NaH [Fm-3m, No. 225], -2.4% [001] uniaxial strain / GGA-PBEsol (remark: doubtful) / harmonic mean of the directional hole effective masses: 1.395 mₑ
InY3Al2N6 [P3m1, No. 156] / r²SCAN / calculated direct gap E_g,dir: 1.717 eV